| Crystal | Space group | Case | Functional | Remark | Result | measured |
|---|---|---|---|---|---|---|
| Na4TiO4 | P-1 | - | HSE06 | - | calculated band-gap energy 4.92 eV | - |
| InCuSiTe₄ | I4̄ | temperature: 300, mass of: Te, mass: 32.1 | Boltzmann equation in r2SCAN, with Te's mass set to 32.1 | - | directionally averaged κL at room temperature from the r2SCAN phonon BTE with one element's mass altered 5.71 W/(m·K); r2SCAN Boltzmann-transport lattice thermal conductivity κl along the best-conducting direction at room temperature after mass substitution on one element 6.58 W/(m·K); minimum over directions of the lattice thermal conductivity κl at room temperature from r2SCAN Boltzmann transport with mass substitution on one element 5.28 W/(m·K); r2SCAN-BTE phonon thermal conductivity anisotropy factor (highest/lowest direction) at room temperature after changing the atomic mass of one element 1.25; isotopically pure average lattice thermal conductivity at room temperature (r2SCAN, BTE, one element's mass changed) 5.75 W/(m·K); mean relative phonon linewidth at room temperature (BTE, r2SCAN, one element's mass changed) 1.99 % | - |
| Zr₂AsTe₂ | R3̄m | - | r2SCAN+D4 | - | bulk modulus K 39 GPa | - |
| AlGaAg₂Te₄ | I4̄ | (101) facet | r²SCAN | - | specific surface energy 0.30 J m-2 | - |
| N₂S₃O | Cc | - | G₀W₀@r2SCAN | - | calculated minimum direct gap minus fundamental gap from G0W0, excluding exciton binding 0.07 eV | - |
| Ca₅Sb₂Te₂ | Cmce | - | HSE06 | - | lattice thermal conductivity κa at room temperature (Boltzmann transport, HSE06 hybrid functional) 0.94 W/(m·K); HSE06 phonon thermal conductivity in the b direction at room temperature from Boltzmann transport theory 0.79 W/(m·K); c-axis κl at room temperature obtained by solving the BTE at the HSE06 level 0.93 W/(m·K); HSE06 BTE mean free path Λ50 at 50% thermal conductivity accumulation at room temperature 13.3 nm; HSE06-BTE average κ_lat at room temperature with no isotope scattering 0.89 W/(m·K); four-phonon scattering fraction for heat-carrying phonons at room temperature (BTE, HSE06) 11.8 % | - |
| CdMnSn2O6 | R3 | - | derived from displacements and Berry phases for the dielectric response (r2SCAN) | - | frequency of the softest polar mode 118 cm⁻¹ | - |
| Y3InO6 | Ia-3 | - | r²SCAN | without LO-TO splitting | top zone-centre optical mode 587 cm⁻¹ | - |
| Ge₅Te₄Se | I4/mmm | - | r2SCAN+rVV10 | - | formation energy per atom -0.03 eV per atom | - |
| TiGaO₃ | P3̄1m | - | r²SCAN | - | formation energy per atom -2.67 eV per atom | - |
| SnSi₃Te₄ | R3m | temperature: 300 | Boltzmann equation in the hybrid HSE06 | - | HSE06-BTE ⟨κl⟩ at room temperature 2.18 W/(m·K); lattice thermal conductivity along the least conductive direction at room temperature (BTE, HSE06) 1.87 W/(m·K); max/min LTC anisotropy at room temperature (DFT-HSE06 + BTE) 1.25; phonon ⟨Γ/ω⟩ at room temperature (HSE06, BTE) 3.27 %; HSE06 BTE fraction of phonon thermal conductivity arising from intermode tunneling at room temperature 8.04 % | - |
| Ga₄CaO₇ | C2/c | temperature: 300, mass of: Ca, mass: 137.3 | Boltzmann equation in r2SCAN, with Ca's mass set to 137.3 | - | coherence fraction κC/(κP + κC) at room temperature from r2SCAN BTE calculations with one element's mass modified 6.54 %; four-phonon contribution to the total scattering rate of heat-carrying phonons at room temperature with one element's mass modified (BTE, r2SCAN) 7.8 %; phonon mean free path at 50% cumulative lattice thermal conductivity at room temperature (BTE, r2SCAN, one element's mass changed) 44.7 nm; lattice thermal conductivity along the a axis at room temperature from the Boltzmann transport equation in r2SCAN with the atomic mass of one element changed 5.30 W/(m·K); κL along b at room temperature (r2SCAN, phonon BTE, modified mass for one element) 5.00 W/(m·K); r²SCAN Boltzmann transport lattice thermal conductivity κ_lat along c at room temperature with an artificial mass for one element 7.42 W/(m·K) | - |
| PdGeF₆ | R3̄ | - | Boltzmann equation in r2SCAN | without scattering by spins | κL anisotropy (max/min) at room temperature from the r²SCAN phonon BTE 1.31; minimum principal component of κph(300 K) from the BTE at the r²SCAN level 6.70 W/(m·K); average lattice thermal conductivity at room temperature (r2SCAN) 7.4 W/(m·K) | - |
| In₂Ba₃P₄ | C2/c | (100) facet | r2SCAN+rVV10 | - | specific surface energy 0.62 J m-2 | - |
| Pb₄Au₃Cs | P4/mmm | - | r²SCAN | - | magnetic moment 0.00 μB/atom | - |
| Zn5Te4Se | I-4 | no spin | r2SCAN+rVV10 | - | formation energy per atom -0.58 eV per atom | - |
| BiInTe | P-3m1 | (10-10) surface | r²SCAN | perhaps lowered by a distortion | specific surface energy 0.42 J m-2 | - |
| Sn₂ZnTb | P4/nmm | - | r²SCAN | - | bulk modulus K 68 GPa | - |
| Al8BC5 | Cm | - | r2SCAN+rVV10 | - | calculated density 2.88 g/cc; decomposition energy ΔEd (compound minus competing phases) 144 meV per atom; E_coh 5.42 eV per atom; electronic DOS g(EF) 0.09 per eV per atom | - |
| Zr₃YN₄ | Pm3̄m | - | G₀W₀@r2SCAN | - | inelastic lifetime τ of 2 eV electrons in the G0W0 approximation 5.5 fs; hot-electron inelastic mean free path at 2 eV calculated with G0W0 3.4 nm; hot-electron inelastic mean free path at 5 eV calculated with G0W0 1.14 nm; τh at 2 eV (G₀W₀) 6.3 fs; hot-hole inelastic mean free path λh at 2 eV from one-shot GW 5.0 nm | - |
| Gd2O2Te | I4/mmm | - | Boltzmann equation in r2SCAN | - | wave-like tunneling fraction of the lattice thermal conductivity at room temperature from the Boltzmann transport equation with r2SCAN 2.87 %; mean relative phonon linewidth at room temperature (BTE, r2SCAN) 2.16 % | - |
| wurtzite boron monophosphide | - | - | r2SCAN+rVV10 | - | formation energy per atom -0.48 eV per atom | BP (cubic, F-43m): formation enthalpy -29 kcal/mol (295 K, from violet phosphorus) |
| KBS2 | R-3c | - | r²SCAN | - | calculated density 1.90 g/cc; decomposition energy ΔEd (compound minus competing phases) -51 meV per atom; E_coh 4.26 eV per atom | - |
| CuLu₃O₆ | P1̄ | (11̄0) facet | r2SCAN+U | - | ionization potential 6.26 eV | - |
| Ni₂TeO₃Cl₂ | P2₁/m | - | r2SCAN+U | - | maximum on-site magnetic moment 1.68 μ_B; saturation magnetisation μ_0M_s 0.00 T; magnetic energy difference ΔE = E_other − EFM (lowest-energy other order) -15 meV per magnetic atom | - |
| antiperovskite lithium oxide bromide | - | - | r²SCAN | - | modulus of rigidity 40 GPa; Young modulus 96 GPa | - |
| TaZr₂C₂ | C2/c | - | r²SCAN | - | mean atomic volume 14.8 Å^3/atom | - |
| Cu₃Ni₂Ca | Cmmm | - | r2SCAN, for the best-conducting or the mean polarisation | - | energy of the lowest-lying plasmon mode for the most conducting or the mean polarization 7.63 eV | - |
| GaZn₅Rh₆ | Cmmm | - | PBEsol | - | resistivity ρ at 300 K 4.2 μΩ·cm | - |
| pyrite-type magnesium ditelluride | Pa3̄ | - | r2SCAN+rVV10 | - | modulus of rigidity 26 GPa; Young modulus 66 GPa | - |
| AuRbS | Cmcm | - | r2SCAN+rVV10 | - | bulk modulus K 21 GPa | - |
| In₂Th₃C | Cmmm | - | r²SCAN | - | mean atomic volume 26.0 Å^3/atom | - |